{"compound": "tetragonal Ba2PdPt3Ge4", "space_group": "P-4m2", "method": "r2SCAN meta-GGA", "plasma frequency [eV]": 4.09, "RMS Fermi velocity [×10⁵ m/s]": 5.22, "bulk resistivity × electron mean free path [×10⁻¹⁶ Ω m²]": 16.2, "minimum plasma frequency [eV]": 2.63, "Drude plasma energy (maximum over directions) [eV]": 4.65, "resistivity × MFP along the best axis [×10⁻¹⁶ Ω m²]": 12.1}
{"compound": "monoclinic K2CuFe(CN)6", "space_group": "C2/m", "method": "r2SCAN shifted to the HSE06 gap", "long-wavelength index of refraction": 1.76, "optical permittivity ε_opt": 3.11, "index of refraction at 589 nm": 1.81, "optical birefringence (λ → ∞)": 0.104, "refractive-index anisotropy at 589 nm": 0.139, "reciprocal dispersive power": 18}
{"compound": "MnCo2GaC", "space_group": "P4/mmm", "method": "r2SCAN meta-GGA", "Im ε_inter at ħω = 3 eV": 14, "Im ε_inter at ħω = 5 eV": 12}
{"compound": "monoclinic RbPu(SO4)2", "space_group": "P2/c", "method": "r2SCAN+U", "d_NN(S–O) [Å]": 1.45, "d_NN(Pu–O) [Å]": 2.39, "d_NN(Rb–O) [Å]": 2.99}
{"compound": "tetragonal TiZn2Sn", "space_group": "P4/mmm", "method": "r2SCAN meta-GGA", "absolute value of the nuclear quadrupole coupling constant of zinc [MHz]": 12.8, "highest NQR transition frequency for Zn [MHz]": 3.55, "principal component of the electric field gradient at the tin site [×10²¹ V/m²]": 16.6, "Sn quadrupolar asymmetry parameter η_Q": 0.00}
{"compound": "rhombohedral NaMn3(CO3)4", "space_group": "R32", "method": "r2SCAN+U", "d_NN(C–O) [Å]": 1.27, "d_NN(Mn–O) [Å]": 2.06, "d_NN(Na–O) [Å]": 2.45}
{"compound": "Sr2LaGaSe5", "space_group": "Cmc21", "method": "r2SCAN+rVV10", "La 5d orbital occupancy per atom": 1.8, "La 4f orbital occupancy per atom": 0.2, "centre of gravity of the occupied La 4f states with respect to the top of the valence band [eV]": -0.94, "Ga 4s orbital occupancy per atom": 1.0, "centre of gravity of the occupied Ga 4s states with respect to the top of the valence band [eV]": -6.83, "Ga 4p orbital occupancy per atom": 1.8}
{"compound": "rhombohedral Au4Zn2In", "space_group": "R-3m", "method": "r2SCAN meta-GGA", "volume-normalised absorption cross-section of a small spherical particle in water over 400–700 nm [μm²/μm³]": 14, "volume-normalised absorption cross-section of a small spherical particle in water over 700–1350 nm [μm²/μm³]": 1.7}